First-principles data

Crystal  Space group  System  Method  Remark  Result
Pt4RhSc5  P4/mmm, no. 123  -  r2SCAN  -  volume 17.6 Å³ per atom
AlAg4Ca5  P4/mmm, no. 123  -  M06-SX  -  computed band gap 0.00 eV
CuPt4Fe3  P4/mmm, no. 123  -  HSE03  -  density of states within about 0.2 eV of the Fermi level 0.460 states/eV per atom; spin polarisation near the Fermi level -48.46 %; largest spin moment on one atom 3.536 μB
Sn3SiO8  C222, no. 21  -  rigid-ion Morse (force field)  -  lowest optical phonon at the zone centre (negative if imaginary) 119.5 cm⁻¹
Al4B2N4AsP  Cm  -  PBEsol  without LO-TO splitting  top optical phonon 796 cm⁻¹
La3Si2  P4/mbm, no. 127  -  PBEsol  without LO-TO splitting  top optical phonon 333 cm⁻¹
VTiHfTe6  P3m1, no. 156  -  r²SCAN+D3(BJ)  -  lattice constant a 3.827 Å; lattice constant c 19.60 Å; density 6.968 g/cm³; mean distance to the nearest neighbour 2.785 Å; shortest distance from Te to its first shell of neighbours 2.731 Å; longest distance from Te to its first shell of neighbours 2.853 Å
Hg5Se4Te  R3m, no. 160  -  r²SCANh  -  computed band gap 0.00 eV
TiIn2RbCl6  R3, no. 146  -  MS-B86bl  -  net moment 0.10 μB per atom
SnRb2H5F  I4mm, no. 107  uniaxially strained by +2.25% along [100], zero transverse strain  PBEsol  -  mean electron mass 0.51 electron masses
W3TaSe8  P-6m2, no. 187  uniaxial [11-20] strain of -1%  LDA  -  density of states within about 0.4 eV of the Fermi level 0.203 states/eV per atom
Ag3NO3Se  R3c, no. 161  uniaxial [1-100] strain of +0.5%  PBEsol  doubtful  hole mass (harmonic mean over directions) 1.380 m_e
CuPdSrGe2  I-4m2, no. 119  -  r2SCAN  -  lattice constant a 4.344 Å; lattice constant c 10.19 Å; density 6.960 g/cm³; mean distance to the nearest neighbour 2.671 Å
YbFCl  P4/nmm, no. 129  under 3 GPa  HSE06  doubtful: two programs disagree under PBEsol  volume 15.4 Å³ per atom
AuRbH2S2  Pm, no. 6  -  HSE06@PBE  -  computed band gap 2.15 eV
CsKLaBiSe4  P2/m  -  PET-OMat-S+D3(BJ) (machine-learned potential)  -  energy of formation -1.30 eV per atom